Simulation summary

1. the first intermediate in the aqueous cleavage of the Si-O bond of Si(OH)2F-OSiH3 (a cluster model of SiO2) by water (helped by HF), 3 further explicit waters, etchant at 1 mol/L, associative path; at this point: adduct: ωB97M-V/SMD//B3LYP-D4 Si-O Wiberg bond order (bond to the leaving group) 0.51, intrinsic atomic orbital charge on the central Si 1.91 e, intrinsic atomic orbital charge on the leaving O -0.99 e
2. non-crystalline SiO2 with 4.1 surface OH groups per square nanometer, bis(acetylacetonato)dicarbonylruthenium adsorbed on a full inhibitor layer of acetic acid (bound by AcOH + OH* → C2H3O2* + H2O; 3.4 per nm²), 1.45 nm² cell, gas at 10 Pa: transition-state theory on optB88-vdW//r²SCAN+rVV10 (remark: not checked against measurements; crowded by its periodic images; one patch of a glass that a learned potential made; the slab has a lower form; with estimated vibrations) log10 of the equilibrium fractional coverage by the intact molecule, ignoring reactions (250 °C) -2.2
3. gas-phase reaction AlCl2(OtBu) → AlCl(OtBu) + Cl: ωB97M(2)//PBE0-D3(BJ) (remark: not checked against measurements) bond dissociation enthalpy at 298 K 486.2 kJ/mol
4. hydroxylated α-Al2O3(0001), with 15.3 bridging OH per nm², C atom (in C5H5Mg; bonded to H, 2 C and Mg; one of 5 alike) of the adsorbed product of the step O-H* + MgCp2 → O-Mg(C5H5)* + CpH, coverage 0.73 per nm²: r²SCAN ΔSCF on r²SCAN+rVV10 geometries (remark: its lab check passed, but had no case like this; the product may have lower forms) core-level C 1s binding energy (from the vacuum level of the adsorbate-free surface, calibrated to one measured line) 288.16 eV
5. O-site F in amorphous In-Zn mixed oxide ([In]:[Zn] = 2:1), at an O site originally bonded to Zn at 1.89 Å, Zn at 1.98 Å, In at 2.15 Å, In at 2.18 Å: HSE (remark: a learned potential made the glass; not checked against measurements; one site in one model) transition level below conduction band (+1/-1) -1.16 eV
6. monolayer MoS2 with O_S substitutions at a density of 11.5 nm⁻², 1.40 nm² cell: r²SCAN+rVV10 (remark: from a provisional projection) mean O-Mo ICOHP (added O bonded to 3 Mo) -3.41 eV, mean O-Mo bond order ICOBI (added O bonded to 3 Mo) 0.53
7. amorphous Si3N4 with 4.3 NH2 and 4.3 NH per nm², carrying the product of Ru(dmbd)(CO)3 → Ru(dmbd)(CO)2* + CO, reaction Ru(dmbd)(CO)2* + H2 → RuH(CO)2(dmbd·H)*, 1.16 nm² cell: optB88-vdW//r²SCAN+rVV10 (remark: not checked against measurements; its edge-sharing tetrahedra may be unusually reactive; one patch of a glass that a learned potential made; the slab has a lower form) reaction energy (from the separated reactants to the adsorbed products) 0.17 eV
8. HfO2/SiO2 doped with La on (001)-oriented Si, O atom (bonded to 2 Si at 1.62 Å with an angle of 151°; 2.7 Å into the amorphous SiO2 from the Si/SiO2 interface at the channel's upper face) in a stack: PBEsol ΔSCF on HSE06 geometries (remark: atoms' shifts narrowly missed their lab check; one small model of the interface) core-level O 1s binding-energy shift (relative to the mean line inside the amorphous SiO2 on the channel's upper face) -0.08 eV, initial-state part of the O 1s shift (relative to the mean line inside the amorphous SiO2 on the channel's upper face) -0.02 eV, final-state (screening) part of the O 1s shift (relative to the mean line inside the amorphous SiO2 on the channel's upper face) -0.06 eV
9. the reaction C2H6* → C2H5* + H* on Co/Si-terminated CoSi2(110): RPBE//rev-vdW-DF2 (remark: the reactant is unbound in this method, so this means little) activation barrier from the adsorbed reactant 1.15 eV
10. Ru(chd)(CO)3 adsorbed on Al-terminated RuAl(100) precovered with 14.9 Al per nm², 1.61 nm² cell, chd: 1,3-cyclohexadiene: rev-vdW-DF2 (remark: this method missed its lab check on clean surfaces; the surface itself rearranges; the layer is metastable) adsorption energy (negative if bound) -1.03 eV
11. Si (001) (2×1 phase, H-capped elsewhere), gain peak (mostly the C-H stretch of CH bonded to C and Si) in the infrared difference spectrum (after less before, reacting groups only, field normal to the surface, 20 cm-1 line width) of the step C2H2(g) → C2H2* (at the two atoms of one dimer (bare Si and bare Si)), 2.4 nm² cell: r²SCAN+rVV10 (remark: the product may have lower forms) harmonic wavenumber 3110 cm-1
12. organosilicate glass (SiCOH) with CH3/Si = 1/3 (Si30C10O55H30 model), one triplet O2 molecule, at one cell's bottleneck, in a ring of 8 Si and 8 O atoms, centred 1.38 Å from the nearest atom of the undisturbed glass, closest contact O to H 2.36 Å, at the transition state: r²SCAN+rVV10 (remark: the glass is a bond-switching model; the search can miss sites where the gas takes an electron or reacts) harmonic wavenumber of the guest with the glass held still (highest mode) 1630 cm-1, harmonic wavenumber of the guest with the glass held still (2nd highest mode) 230 cm-1, harmonic wavenumber of the guest with the glass held still (3rd highest mode) 220 cm-1, harmonic wavenumber of the guest with the glass held still (4th highest mode) 140 cm-1, harmonic wavenumber of the guest with the glass held still (5th highest mode) 100 cm-1
13. HfZrO4 (HZO) (Pc, monoclinic), interstitial H (H_i), polar orthorhombic phase, Hf and Zr in alternate (001) planes, charge 0, spin 1/2, about C1 symmetry, nucleus: Zr with 7 O at 2.03 to 2.29 Å, 3.55 Å from the atom with the most spin: r²SCAN on HSE06 geometries (remark: this charge is never the stable one) net spin on the atom (in its Voronoi cell) 0.009 electrons
14. diamond-cubic Ge (Fd-3m), interstitial Ni, neutral, 1e20 defects/cm³, 300 K, relaxation-time approximation: HSE06 (partly with r²SCAN force constants) + T-matrix and Boltzmann transport (remark: the same calculation in r2SCAN missed its lab check; rough, as an atom is too loosely held to be harmonic) phonon frequency (below which 50% of the heat is carried) 1.1 THz, phonon mean free path (below which 50% of the heat is carried) 890 nm
15. m-HfO2 (-111) slab in vacuum (P21/c, 6 cation layers), bare, doped with 2 Dy for Hf and 1 O vacancy per 44 Å² cell, dopants in the second cation layer: one-shot HSE06 on r²SCAN+rVV10 orbitals and geometries (remark: not checked against measurements) solution energy (taking up bixbyite Dy2O3 and giving off monoclinic HfO2) 0.456 eV per Dy
16. a single Ir adatom on Ir(111) under 3% of biaxial compression: r²SCAN+rVV10 (remark: not checked against measurements) hopping diffusion barrier in the easiest direction 0.313 eV
17. yttrium–silicon co-doped tetragonal ZrO2 (P42/nmc), on 6.25% and 3.12% of cation sites respectively, with 1.56% of O sites vacant as compensation, stress-free, one quasi-random Zr29Y2SiO63 cell: r²SCAN+rVV10 density 5.922 g/cm³, effective polar phonon frequency 241 cm-1
18. [Zr(OH)2(H2O)6]²⁺(aq) + NH3(aq) ⇌ [Zr(NH3)(OH)2(H2O)5]²⁺(aq) + H2O: PBE0-D3(BJ)/SMD//B3LYP-D4 with no outer waters (remark: not checked against measurements, and ωB97M-V/SMD's mean absolute error on binding constants is 8.1 log units) log10 of the equilibrium constant at 25 °C 3.5
19. two-atom system of uncharged Pt and Au in free space, lowest electronic state found, relative to the separate atoms: scalar-relativistic CCSD(T) (remark: not checked against measurements) interaction energy (0.45 Å apart) 8067.7 eV, interaction energy (1 Å apart) 346.1 eV, interaction energy (1.1 Å apart) 218.5 eV
20. unpassivated MgO(100) surface, reaction Mg(hfac)2* + 2 H* (on O) → Mg vacancy holding 2 H + Mg(hfac)2(g) at a top Mg atom (originally bonded to 5 O), 1.41 nm² cell: HSE06-D3(BJ)//r²SCAN+rVV10 (remark: not checked against measurements; a state may be metastable; crowded by its periodic images) desorption energy of the etch product 3.38 eV
21. CH3NHCH2CH2N(CH3)CH3 adsorbate on the Ni/Si-terminated NiSi(111) facet: rev-vdW-DF2 zero-point energy change on adsorption 0.11 eV, net Bader charge on the adsorbate -0.06 e, work function change on adsorption (one adsorbate per 1.16 nm²) -1.92 eV, highest harmonic wavenumber of the adsorbate 3152 cm-1
22. MoSe2 (3 layers, stacking AbA/CaC/AbA), sites lettered from the bottom, anions in capitals, in an applied vertical field D/ε0, positive upward, atoms held fixed: rev-vdW-DF2 (remark: not checked against measurements) theoretical band gap at -2 V/nm 0.947 eV, theoretical band gap at -1 V/nm 0.999 eV, theoretical band gap at -0.4 V/nm 1.015 eV, theoretical band gap at 0 V/nm 1.018 eV, theoretical band gap at 0.4 V/nm 1.015 eV, theoretical band gap at 1 V/nm 0.999 eV
23. 2H-WSe2 (P63/mmc) with Nb on 3.12% of the W sites (5.0×10²⁰ cm⁻³), bulk layered crystal, periodic array of neutral dopants, at the undoped r2SCAN+rVV10 lattice, no spin-orbit coupling: TASK on r²SCAN+rVV10 geometries (remark: the same calculation in HSE06 missed its lab check) optical effective mass along c (undoped host with as many holes in rigid bands) 1.17 m_e, optical effective mass perpendicular to c (undoped host with as many holes in rigid bands) 0.732 m_e
24. two-atom system of uncharged Ti and Tc in free space, lowest electronic state found, spin-unrestricted: scalar-relativistic r²SCAN (remark: spin-contaminated, so the true ground state's may differ) net number of unpaired spins (1.8 Å apart) 1